Crystal; Space group; System; Theory; Remark; Result
monoclinic zirconia; P21/c; nitrogen–nitrogen complex (N_O–N_O), charge +3, at a 3-fold site of O, C1 symmetry, local vibrational mode: the only one, mainly a stretch of N-N; RPBE at r2SCAN's lattice; its lab check passed, but had no case like this; harmonic vibrational frequency 1836 cm^-1
clean Co(0001); -; "C atom (in C7H10Pt; bonded to 3 H and C) of reacted Pt(MeCp)Me3 (split into C7H10Pt (on Co) and 2 × CH3 (on Co)), coverage 1.19 per nm²"; r2SCAN ΔSCF on r2SCAN+rVV10 geometries; "its lab check passed, but had no case like this; other products may be lower; the hole is probably overscreened in this small cell; a charge-transfer final state, so the main line may lie higher"; BE(C 1s) relative to the Fermi edge with single-line experimental calibration 285.17 eV
W at the (11-23)[1-100] symmetric tilt grain boundary in hcp Ru; -; one solute atom per 0.83 nm²; RPBE; only its sign in r2SCAN was checked against measurements; Rice-Wang change in work of separation per solute atom, solute left in its as-cleaved position (negative if embrittling) 0.61 eV
HfO2 (Pca2₁) doped with Ti at 9.38% of the cation sublattice; -; stress-free, one quasi-random Hf29Ti3O64 cell, uniform polarization reversal with oxygen crossing the cation planes, through Pbcm; GGA-PBEsol; "the same calculation in r2SCAN+rVV10 missed its lab check; real films switch at far lower fields"; "intrinsic Ec from the steepest slope of the path (forward) 16.3 MV/cm; Ec (intrinsic, max. path slope, backward) 16.3 MV/cm"
NiAl; Pm-3m; step along [010] on the Al-ended (100) surface, unreconstructed, one layer high, from the vicinal (401) surface with terraces 11.4 Å wide, lowest-energy edge termination in PBEsol at midway chemical potentials, whose least coordinated atom is Al with 8 neighbours, with 0.5 fewer Al atoms per period than the crystal and its terraces would have; LDA on rescaled PBEsol geometries; such dipoles came out smaller than the few measured ones; dipole moment per step-edge period μ_step (positive for a work function decrease) -0.145 D
amorphous InGaZnO4 (a-InGaZnO4); -; "O atom (bonded to 2 Ga and 1 Zn; to 1 In, 1 Ga and 2 Zn without the defect; 3.77 Å from the defect) at interstitial H (charge +1; as a hydroxyl; nearest metals Ga at 2.3 Å, Zn at 2.6 Å, In at 2.8 Å, In at 2.9 Å and In at 3.0 Å)"; HSE06 on r2SCAN geometries; "such values missed their lab check; a learned potential made the glass; includes a lasting rearrangement of the glass"; nuclear quadrupole coupling constant C_Q of ¹⁷O -4.02 MHz
amorphous In-Ga-Zn oxide (In:Ga:Zn = 1:1:2); -; "Zn atom (bonded to 4 O; 3.92 Å from the defect) at an O vacancy (charge +2; the missing O was bonded to 2 In and 2 Zn; nearest metals In at 2.0 Å, Zn at 2.4 Å, In at 2.5 Å, Zn at 3.2 Å and Zn at 3.3 Å)"; r²SCAN; "such values missed their lab check; a learned potential made the glass; includes a lasting rearrangement of the glass"; "C_Q(⁶⁷Zn) -32.1 MHz; electric-field-gradient (EFG) asymmetry η 0.54"
an isolated pair of neutral Mn and I atoms; -; lowest electronic state found, relative to the separate atoms; scalar-relativistic LDA; not checked against measurements; "potential energy of interaction with the atoms 0.3 Å apart 8292.3 eV; potential energy of interaction with the atoms 0.35 Å apart 5603.9 eV; potential energy of interaction with the atoms 0.4 Å apart 3931.7 eV; potential energy of interaction with the atoms 0.45 Å apart 2838.1 eV; potential energy of interaction with the atoms 0.5 Å apart 2051.9 eV; potential energy of interaction with the atoms 0.6 Å apart 1102.1 eV"
Hf4Al3; P6/mmm; r2SCAN structure; HSE06 + Boltzmann transport with a constant mean free path; "the same calculation in r2SCAN missed its lab check; the mean Hall coefficient's sign depends on the scattering that is assumed; so anisotropic that a polycrystal's value can lie far from the mean"; "ordinary RH (B ∥ a, B → 0, 295 K) 5.42 ×10⁻¹⁰ m³/C; low-field ordinary Hall coefficient RH at 295 K for B ∥ c -29.5 ×10⁻¹⁰ m³/C; directionally averaged low-field Hall coefficient R0 at T = 295 K -6.22 ×10⁻¹⁰ m³/C"
3C-silicon carbide; -; nitrogen–vacancy complex (N_C–V_C), in its lowest form at each charge; r²SCAN; not checked against measurements; "defect relaxation volume for q = 0 -2.6 Å³; lower bound over defect orientations of the formation energy change per unit tensile biaxial strain in the (001) plane, defect charge 0 25 meV/%; biaxial strain coefficient of the defect formation energy ((001) plane, tensile positive), highest value over all orientations, charge state 0 61 meV/%; rate of change of the formation energy with uniaxial-stress tensile strain along [110], q = 0, lowest value over orientations -105 meV/%; strain sensitivity of the defect formation energy under [110] uniaxial tensile stress, signed maximum over orientations (q = 0) 170 meV/%"
NH2/H-terminated AlN(10-10), with one NH2 per surface Al and one H per surface N; -; "reaction N-H* + N-AlMe(OiPr)* → (N)2Al(OiPr)* + CH4 (later ligand exchange; following N-H* + AlMe2(OiPr) → N-AlMe(OiPr)* + CH4; the grafted Al is bonded to one N and one NH2 of the surface), 0.93 nm² cell"; transition-state theory on HSE06-D3(BJ)//r2SCAN+rVV10; "r2SCAN+rVV10 missed its lab check on barriers; may be largely strain"; "log₁₀ of the first-order rate constant for barrier crossing at 100 °C, in s⁻¹ -8.1; log₁₀ of the first-order rate constant for barrier crossing at 200 °C, in s⁻¹ -3.7; log₁₀ of the first-order rate constant for barrier crossing at 300 °C, in s⁻¹ -0.9; log₁₀ of the first-order rate constant for barrier crossing at 400 °C, in s⁻¹ 1.2"
La3HfSb5; P63/mcm; r2SCAN structure; HSE06 + Boltzmann transport with a constant mean free path; "the same calculation in r2SCAN missed its lab check; without dispersion, so weakly bound layers or chains may lie too far apart; may not be converged; so anisotropic that a polycrystal's value can lie far from the mean"; "apparent carrier concentration from the magnitude of the mean Hall coefficient at 295 K 0.514 ×10²² cm⁻³; Hall mobility per nanometre of carrier mean free path (T = 295 K) 2.98 cm² V⁻¹ s⁻¹"
amorphous phase of In-Ga-Zn-O with 1:4:1 cation stoichiometry; -; H on metal at an O vacancy holding two H (charge 0); HSE06 on r2SCAN geometries; "such values missed their lab check, which had only other elements; a learned potential made the glass"; "absolute ²H quadrupole coupling constant C_Q, averaged over 4 sites 0.081 MHz; lowest absolute value of C_Q(²H) across 4 sites 0.070 MHz; maximum magnitude of the ²H quadrupolar coupling constant C_Q over 4 sites 0.099 MHz; SD (1σ) of abs(C_Q) for ²H over 4 sites 0.013 MHz"
an isolated pair of neutral Mo and Ag atoms; -; lowest electronic state found, relative to the separate atoms; scalar-relativistic LDA; not checked against measurements; "potential energy of interaction with the atoms 1.3 Å apart 51.99 eV; potential energy of interaction with the atoms 1.4 Å apart 33.67 eV; potential energy of interaction with the atoms 1.5 Å apart 21.65 eV; potential energy of interaction with the atoms 1.6 Å apart 13.45 eV; potential energy of interaction with the atoms 1.8 Å apart 4.435 eV; potential energy of interaction with the atoms 2 Å apart 0.443 eV"
interstitial O in amorphous In-Zn oxide (In:Zn = 1:3); -; at a site where it rests at charge 0 as a peroxide ion, with O bonded to Zn at 1.94 Å, Zn at 2.08 Å, Zn at 2.15 Å, and O bonded to Zn at 1.99 Å, Zn at 2.14 Å, Zn at 2.29 Å, Fermi level at the conduction band minimum, against ½O2; DD-PBE0; "a learned potential made the glass; not checked against measurements, and a related check on crystals missed; a single hole may be bound too weakly; one site in one model; includes a lasting rearrangement of the glass; a lower form of another sort isn't counted"; formation energy in charge state -1 0.75 eV
diamond-cubic germanium; -; substitutional gallium impurity; DD-RSH-CAM; -; "shortest Ga–Ge bond length, q = -1 2.43 Å; off-centre displacement of the Ga atom at charge -1 0.02 Å"